DFT results

NbHfSr₂O₆ [P4/mmm, #123] by PBE → heat of formation -3.09 eV atom⁻¹
Ca2Ga2O5 [Ima2] by PW91 → theoretical electronic band gap 2.18 eV
CaTiO3 [R3m] by WC → theoretical electronic band gap 2.36 eV [measured: CaTiO3 (Pnma): band gap 3.62 eV]
Mn2BiAsO6 [Cmc21] by PBE+U → mean atomic volume 14.2 A^3/atom